First-principles data

Task: estimate the r²SCAN result for Sb substituting for Si at the Σ11 (113)[1-10] symmetric tilt grain boundary in fluorite NiSi2 (one solute atom per 0.72 nm²) (remark: not checked against measurements).
Answer: Rice-Wang ΔW_sep per solute, most favorable free-surface site on either side of the fracture (< 0 embrittling) -1.18 eV, ΔW_sep per unit area with the solute on its preferred fracture surface, at the most stable site -0.26 J/m^2 and ΔE_seg,surf vs substitutional site in bulk NiSi2, most stable site on either fracture surface, negative if bound -2.88 eV

Task: estimate the r²SCAN result for interfacial N at coincident Ru(0001)/TiN(001) (one solute atom per 1.01 nm², matched at 16:11 surface cells, rotated by 4.3°, TiN strained by 3.1% and -0.2%) (remark: this method missed its lab check; an idealized interface, with no sites tried inside the TiN).
Answer: free-surface minus interface segregation energy per solute atom (Rice-Wang, negative = embrittling), with the solute on the TiN fracture surface 0.30 eV and change in Griffith work of interfacial separation due to the solute, per unit area, solute on the TiN free surface after cleavage 0.05 J/m^2

Q: What does GGA-PBEsol give for H (interstitial) at the NiSi2/3C-SiC coincidence interface ((111)∥(111), both Si-terminated) (one solute atom per 1.13 nm², matched at 9:13 surface cells, rotated by 13.9°, SiC strained by 2.9% and 2.9%) (remark: the same calculation in r2SCAN missed its lab check; an idealized interface, with no sites tried inside the SiC; the conductor would break within itself first)?
A: The free-surface minus interface segregation energy per solute atom (Rice-Wang, negative = embrittling), with the solute on the NiSi2 fracture surface is -0.57 eV.

Task: estimate the r²SCAN result for Si at the Cu Σ3 (112)[1-10] symmetric tilt GB (fcc) (one solute atom per 0.63 nm²) (remark: only its sign was checked against measurements).
Answer: ΔW_sep per solute atom (Rice-Wang), as-cleaved solute site, negative for embrittlement -0.25 eV and change in work of separation per unit area (solute left in its as-cleaved position) -0.06 J/m^2

Task: estimate the RPBE result for interfacial H in the Rh(111)/bcc-Ta(110) coincidence-lattice supercell (one solute atom per 0.75 nm², matched at 6:5 surface cells, rotated by 19.5°, Ta strained by -0.4% and -2.4%) (remark: the same calculation in r2SCAN missed its lab check; an idealized interface, with no sites tried inside the Ta; the conductor would break within itself first).
Answer: free-surface minus interface segregation energy per solute atom (Rice-Wang, negative = embrittling), with the solute on the Ta fracture surface -1.11 eV

Q: What does RPBE give for interstitial N at the coincidence interface of RuAl(110) with N-terminated TiN(111) (one solute atom per 1.64 nm², matched at 13:21 surface cells, rotated by 11.3°, TiN strained by 1.7% and -1.2%) (remark: the same calculation in r2SCAN missed its lab check; an idealized interface, with no sites tried inside the TiN)?
A: The free-surface minus interface segregation energy per solute atom (Rice-Wang, negative = embrittling), with the solute on the RuAl fracture surface is -1.36 eV.

Q: What does GGA-PBEsol give for Ti-for-Al substitution at the Σ5 (310)[001] symmetric tilt grain boundary in IrAl of CsCl type (one solute atom per 0.85 nm²) (remark: not checked against measurements)?
A: The Rice-Wang ΔW_sep per solute, most favorable free-surface site on either side of the fracture (< 0 embrittling) is -0.12 eV.

Q: What does r²SCAN give for θ-CuAl2 (112)[1-10] STGB with interstitial C (one solute atom per 0.83 nm²) (remark: not checked against measurements; the fracture surfaces are metastable)?
A: The ΔW_sep per solute atom (Rice-Wang), as-cleaved solute site, negative for embrittlement is 0.02 eV, the change in work of separation per unit area (solute left in its as-cleaved position) is 0.00 J/m^2 and the ΔEFS, interstitial solute from bulk CuAl2 to the cleaved surface, solute not relocated after cleavage (negative if bound) is -0.28 eV.